First-principles data

single Al vacancy at the Al-terminated OsAl(100) surface (CsCl type), ideal cut, lowest-energy termination
functional: PBEsol + transition-state theory with r²SCAN vibrations
remark: the same calculation in r2SCAN missed its lab check on pure metals' adatoms
log10 of the defect diffusivity in cm²/s at 300 °C: -14.1
log₁₀ δD (surface mass transport, cm³/s, 100 °C, stoichiometric): -42.8
log₁₀ δD (surface mass transport, cm³/s, 300 °C, stoichiometric): -30.8
log₁₀ δD (surface mass transport, cm³/s, 400 °C, stoichiometric): -27.5

amorphous HfO2 with 6.7 OH per nm², reaction MoCl5 → MoCl4* + Cl* at a full inhibitor layer of aniline (bound by aniline + OH* → C6H6N* + H2O; 4.2 per nm²), 1.19 nm² cell
functional: r²SCAN+rVV10
remark: an unconfirmed saddle; one patch of a glass that a learned potential made
TS bond length of the reacting Mo–O pair: 2.80 angstrom
TS bond length of the reacting Cl–Hf pair: 4.32 angstrom
TS bond length of the reacting Mo–Cl pair: 2.50 angstrom

amorphous indium-gallium oxide (3:1 In:Ga), Ga atom (bonded to 4 O; to 5 O without the defect; 2.39 Å from the defect) at an O vacancy (charge +2; the missing O was bonded to 2 In and 2 Ga; nearest metals In at 2.2 Å, Ga at 2.4 Å, In at 2.5 Å, Ga at 2.6 Å and Ga at 3.4 Å)
functional: HSE06 on r²SCAN geometries
remark: such values missed their lab check; a learned potential made the glass; includes a lasting rearrangement of the glass
⁷¹Ga QCC (C_Q): 35.2 MHz

rutile-type TiO₂ with 2 Al and 1 Mo substituted on the Ti sublattice per 8-formula-unit cell, lowest arrangement found, stress-free, space group Imm2
functional: HSE06 on r²SCAN+rVV10 geometries
remark: not checked against measurements
calculated band gap Eg: 2.94 eV

Hf-doped CaTiO₃ perovskite (6 Hf replacing Ti per 8 f.u.), one quasi-random cell, stress-free, space group P1, pseudocubic axes a ≤ b ≤ c
functional: r²SCAN+rVV10
remark: this method missed its lab check; the cell is polar, so this may be a frozen ferroelectric's response
soft TO mode frequency for E ∥ a: 94 cm-1
soft-mode frequency (E ∥ b): 187 cm-1
soft-mode frequency ωs in the c direction: 242 cm-1
proportion of the ionic dielectric response along a arising from the soft phonon: 0.23
fraction of the b-axis ionic permittivity due to the soft mode: 0.13
ratio of the soft-mode dielectric strength to the ionic permittivity along c: 0.06

m-ZrO₂, Ir on the Zr site (Ir_Zr)
functional: DD-RSH-CAM
remark: spin-orbit coupling matters here, and is left out; less sure for a partly filled d or f shell; the carriers may be the host's own; a charge may not be stable
(3+/2+) level relative to the valence band maximum: 0.53 eV
(3+/2+) level's depth below the conduction band minimum: 5.76 eV

the gas-phase reaction Ru(C2H5)Cp(CO) + Si(OH)(NH2)3 → RuH(OSi(NH2)3)(C2H5)Cp(CO), second reactant: a molecular model of a silanol on nitride; surface modeled: silicon nitride
functional: PBE0-D3(BJ)//ωB97X-D3(BJ)
remark: not checked against measurements; a species has a lower, rearranged form
298 K reaction enthalpy: 52.1 kJ mol⁻¹

OH-terminated a-SiO₂, 4.1 OH/nm², etch step (*O)2SiF2 + HCl(g) → (*O)SiClF2 + *OH (HCl breaking the Si-O back bond), at a site where one Si atom starts bonded to F at 1.58, F at 1.58, O at 1.59, O at 1.61 Å, 1.45 nm² cell
functional: ωB97M-V//r²SCAN+rVV10 with a CCSD(T) cluster correction
remark: r2SCAN+rVV10 missed its lab check on barriers; one patch of a glass that a learned potential made; one site of one small amorphous model; the reference surface relaxed to a lower form; the surface is metastable, as it has a lower form
barrier height measured from the adsorbed state: 1.53 eV
energy of the TS referenced to the separated reactants: 1.22 eV
backward reaction barrier: 0.88 eV

Ru(10-15) slab with adsorbed Al(acac)(CH₃), acac: acetylacetonate
functional: RPBE//rev-vdW-DF2
remark: the same calculation in rev-vdW-DF2 missed its lab check; some starts fell apart, so it may be short-lived
formation energy ΔEf with respect to solid aluminum and gaseous CH₄, H₂O and H₂: 4.40 eV

non-crystalline InGaZnO₄, Ga atom (bonded to 4 O; 2.86 Å from the defect) at interstitial H (charge +1; as a hydroxyl; nearest metals Ga at 2.4 Å, In at 2.6 Å, Ga at 2.8 Å, Ga at 2.9 Å and Zn at 3.0 Å)
functional: DFT (r2SCAN)
remark: not checked against measurements; a learned potential made the glass; includes a lasting rearrangement of the glass; without the cell's charged background, about 0.2 eV higher per unit of positive charge; with the core hole its sign may differ
initial-state Ga 1s core-level shift (CLS) from the mean Ga binding energy in the defect-free film: 0.17 eV
initial-state Ga 1s core-level shift (CLS) from the same atom's binding energy in the pristine structure: -0.07 eV

amorphous In-Ga-Zn oxide (In:Ga:Zn = 2:2:1), O atom (bonded to 1 In, 1 Ga and 2 Zn; 3.24 Å from the defect) at interstitial H (charge -1; as a hydroxyl; nearest metals Zn at 2.5 Å, Ga at 2.5 Å, In at 2.7 Å, Ga at 2.8 Å and Ga at 2.8 Å)
functional: HSE06 on r²SCAN geometries
remark: such values missed their lab check; a learned potential made the glass; metals trap two of the electrons, and in HSE06 such forms are almost never as stable as charge +1
oxygen-17 quadrupolar coupling C_Q: -2.04 MHz

amorphous indium gallium zinc oxide with an atomic ratio of In:Ga:Zn = 1:1:2, Zn atom (bonded to 4 O; 2.66 Å from the defect) at interstitial H (charge -1; as H on metal; nearest metals Zn at 1.7 Å, In at 1.9 Å, Zn at 2.7 Å, Ga at 2.9 Å and Zn at 3.4 Å)
functional: DFT (r2SCAN)
remark: not checked against measurements; a learned potential made the glass; usually not the lowest form at this charge; includes a lasting rearrangement of the glass; without the cell's charged background, about 0.2 eV higher per unit of positive charge; with the core hole its sign may differ
initial-state Zn 1s core-level shift (CLS) from the mean Zn binding energy in the defect-free film: -0.07 eV
initial-state Zn 1s core-level shift (CLS) from the same atom's binding energy in the pristine structure: -0.11 eV

CsCl-type RuAl Σ17 (530)[001] STGB
functional: DFT (PBEsol)
remark: not checked against measurements; may depend on the cell's size
EGB: 1.486 J/m^2

alpha-SnO (P4/nmm), Hf on Sn's site, in the growth that favours it most, with chemical potentials relative to the elements of -5.73 eV for Hf and 0 eV for Sn
functional: r²SCAN+rVV10 with HSE06 band edges
remark: an unsure finite-size correction; the defect may not keep this charge in a larger cell; not checked against measurements
charge-state +2 formation energy (EF at the VB maximum): 3.42 eV

amorphous indium gallium zinc oxide with an atomic ratio of In:Ga:Zn = 10:1:1, O atom (bonded to 4 In; 3.16 Å from the defect) at an O vacancy (charge +2; the missing O was bonded to 4 In; nearest metals In at 2.3 Å, In at 2.4 Å, In at 2.4 Å, In at 2.8 Å and In at 3.4 Å)
functional: HSE06 on r²SCAN geometries
remark: such values missed their lab check; a learned potential made the glass
oxygen-17 quadrupolar coupling C_Q: -0.90 MHz

amorphous Al₂O₃ film surface with an areal OH density of 7.2/nm², reaction O-H* + Ru(tmm)(CO)3 → O-Ru(CO)3(tmm·H)* (Ru(tmm)(CO)3 = tricarbonyl(trimethylenemethane)ruthenium) at a full inhibitor layer of bis(dimethylamino)dimethylsilane (bound by SiMe2(NMe2)2 + H* → SiC4H12N* + C2H7N; 1.8 per nm²), 1.11 nm² cell, gas at 10 Pa
functional: transition-state theory on r²SCAN+rVV10
remark: not checked against measurements; an unconfirmed saddle; one patch of a glass that a learned potential made; the product can fall back, so it assumes a further step that takes 1 s; the slab has a lower form; with estimated vibrations
log10 of net reaction events per site per second at 150 °C, disregarding competing reactions: -22.4
log10 of net reaction events per site per second at 250 °C, disregarding competing reactions: -20.8
log10 of net reaction events per site per second at 350 °C, disregarding competing reactions: -19.7

3C-SiC (F-43m), H interstitial defect (Hᵢ), 3C polytype, charge 0, spin 1/2, about Cs symmetry, nucleus: Si with 1 H at 1.66 Å and 3 C at 1.82 Å, with the most spin
functional: DD-PBE0 on HSE06 geometries
remark: this charge is never the stable one; the cell is far too small for this state
integrated spin magnetization in the atom's Voronoi volume: 0.117 electrons

bare (110) face of molybdenum, MoO2Cl2 adsorbed on a full inhibitor layer of ethanol (bound by EtOH → C2H5O* + ½ H2; 5.9 per nm²), 1.54 nm² cell
functional: optB88-vdW//r²SCAN+rVV10
remark: not checked against measurements; it binds more strongly between the inhibitors; the adsorbed precursor is ionized, so this holds only at about one per cell
molecular adsorption energy, E(surface + molecule) − E(surface) − E(molecule): -1.24 eV

initially bare Cu(111), then modified (added Br: 9.1 per nm²), recoil ejection of Br from the surface, kick along the outward normal to the Br atom, which has 1 Br-Cu bond to the surface and is outermost, 0.66 nm² cell at 0 K, one trajectory after a recoil of 2.922 eV
functional: r²SCAN molecular dynamics
ΔPE at 22.33 fs: 0.56 eV
ΔPE at 42.46 fs: 1.08 eV
ΔPE at 71.3 fs: 1.56 eV
ΔPE at 106.13 fs: 1.88 eV
ΔPE at 147.98 fs: 2.10 eV

clean TiN(100), ordered monolayer of the phosphonic acid C10H6F17O3P (R-PO(OH)2 → RPO3* + H2, R = 1H,1H,2H,2H-perfluorodecyl), 3.2 molecules per nm², 2 per cell
functional: BEEF-vdW on rev-vdW-DF2 geometries
remark: not checked against measurements
ΔE_rxn per molecule (vs uncoated surface + gas, negative if favourable): -3.69 eV
bare-surface work function Φ0: 3.14 eV

Si(111), with one H on each top Si atom, band of the C-H stretch of CH2 bonded to C and N (the higher in wavenumber of 2 such; 3 modes per cell) at the reacting site after the step Si-H* + Hf(NEtMe)4 → Si-Hf(NEtMe)3* + HNEtMe, 1.2 nm² cell
functional: DFT (PBEsol)
remark: not checked against measurements; the product may have lower forms
IIR per cell (E ⊥ surface): 3.2 km/mol

Ge(100)-2×1 with the dangling bond of every dimer atom saturated by one H, etch step (*Ge)2(*GeH)GeF + HF(g) + H2O(g) → (*Ge)(*GeH)GeF2 + *GeH + H2O(g) (HF breaking the Ge-Ge back bond, with H2O as the proton's relay), 1.28 nm² cell
functional: transition-state theory on r²SCAN+rVV10
remark: this method missed its lab check on barriers
base-10 logarithm of the first-order rate constant in s⁻¹ for reaction of the adsorbed reactant at 25 °C: -12.8
base-10 logarithm of the first-order rate constant in s⁻¹ for reaction of the adsorbed reactant at 250 °C: -1.9
base-10 logarithm of the first-order rate constant in s⁻¹ for reaction of the adsorbed reactant at 600 °C: 4.0

amorphous indium-zinc oxide (1:3 In:Zn), In atom (bonded to 6 O; 2.62 Å from the defect) at interstitial H (charge +1; as a hydroxyl; nearest metals Zn at 2.3 Å, Zn at 2.3 Å, Zn at 2.5 Å, Zn at 2.5 Å and In at 2.6 Å)
functional: DFT (r2SCAN)
remark: not checked against measurements; a learned potential made the glass; without the cell's charged background, about 0.2 eV higher per unit of positive charge; with the core hole its sign may differ
initial-state In 1s core-level shift (CLS) from the mean In binding energy in the defect-free film: 0.02 eV
initial-state In 1s core-level shift (CLS) from the same atom's binding energy in the pristine structure: 0.13 eV

amorphous indium gallium zinc oxide with an atomic ratio of In:Ga:Zn = 1:2:1, Zn atom (bonded to 4 O; 2.37 Å from the defect) at an O vacancy (charge +2; the missing O was bonded to 1 Ga and 3 Zn; nearest metals Zn at 2.2 Å, Zn at 2.4 Å, Ga at 2.7 Å, Zn at 2.9 Å and In at 3.5 Å)
functional: DFT (r2SCAN)
remark: not checked against measurements; a learned potential made the glass; without the cell's charged background, about 0.2 eV higher per unit of positive charge; with the core hole its sign may differ
initial-state Zn 1s core-level shift (CLS) from the mean Zn binding energy in the defect-free film: -0.28 eV
initial-state Zn 1s core-level shift (CLS) from the same atom's binding energy in the pristine structure: -0.06 eV